First-principles data

r2SCAN predicts that an O atom (bonded to 2 In and 1 Ga; 2.82 Å from the defect) at an O vacancy holding one H (charge +1; as H on metal; the missing O was bonded to 2 In, 1 Ga and 1 Zn; nearest metals Ga at 1.7 Å, In at 2.4 Å, Zn at 2.6 Å, In at 2.8 Å and Zn at 3.2 Å) in amorphous InGaZnO4 (remark: such values missed their lab check; a learned potential made the glass) has a quadrupole coupling C_Q of ¹⁷O of 5.90 MHz and a field-gradient asymmetry η of 0.34.